According to r2SCAN meta-GGA, Tl3PoF (Pm-3m) has a G_VRH of 13.09 GPa, a Young's modulus (Voigt–Reuss–Hill average) of 34.36 GPa, an elastic stiffness constant C11 of 57.26 GPa, an elastic stiffness constant C12 of 17.05 GPa, an elastic stiffness constant C44 of 9.76 GPa and a Poisson's ratio (Hill) of 0.312.